DFT results

Q: What does HSE06 give for ordered ZnSe0.2S0.8 (I-4, tetragonal)?
A: The computed energy band gap is 3.06 eV.

Task: estimate the r²SCAN+rVV10 result for Ho4Se3 (R-3m, rhombohedral) (remark: 4f levels left out).
Answer: computed energy band gap 0.00 eV